{"formula": "Rb2WS4", "sg": "P2_1/m, monoclinic", "xc": "HSE06", "calculated bandgap [eV]": 3.03}
{"formula": "cuprite Cu2O", "xc": "r2SCAN+rVV10", "formation energy from the elements [eV per atom]": -0.49, "experimental value": "formation enthalpy = -168.6 kJ/mol, or -0.5825 eV/atom (cubic)"}
{"formula": "AuGaCl5", "sg": "C222", "case": "no spin", "xc": "r2SCAN+D4", "average volume per atom [Å³ per atom]": 33.3}
{"formula": "SrBiO2Br", "sg": "P2_1/m, monoclinic", "xc": "vdW-DF3-opt2", "ρ_calc [g/cc]": 5.94, "energy relative to competing phases [meV/atom]": 26}
{"formula": "α-ThSi2-type CaSi2", "xc": "r2SCAN", "formation energy from the elements [eV per atom]": -0.40, "experimental value": "CaSi2 (C12, R-3m): formation enthalpy = -151 kJ/mol (298 K)"}
{"formula": "Mg2Ag3", "sg": "C2/m", "xc": "r2SCAN", "formation energy from the elements [eV per atom]": -0.14}
{"formula": "Lu2HfH2O4", "sg": "P-3m1, trigonal", "xc": "r2SCAN", "ρ_calc [g/cc]": 9.61, "energy relative to competing phases [meV/atom]": 66}
{"formula": "SrMnTeO6", "sg": "P312, trigonal", "xc": "r2SCAN+U", "ρ_calc [g/cc]": 5.01, "energy relative to competing phases [meV/atom]": -72}